DFT results

| compound | space group | theory | remark | formation energy [eV per atom] |
|---|---|---|---|---|
| Ba2LaSbO6 | R-3 | PBE | - | -2.59 |
| trigonal CdSrBaAs2 | #156 | PBEsol | - | -0.81 |
| orthorhombic Cd3Pb3STe5 | #47 | SevenNet-0 (machine-learned potential) | - | -0.34 |
| hexagonal ZrMoS4 | #187 | PBE+D3(BJ) | - | -1.15 |
| RbLiBi2O6 | R3 | MACE-MPA-0 (machine-learned potential) | - | -1.21 |
| SnVS4 | P-3m1 | r2SCAN+rVV10 | doubtful: it includes the strain energy of another functional's geometry | -0.59 |
| rhombohedral HfSc2BaO6 | #155 | r2SCAN+rVV10 | doubtful: it includes the strain energy of another functional's geometry | -3.57 |
| CaCo6As4 | P-6m2 | PBE | - | -0.39 |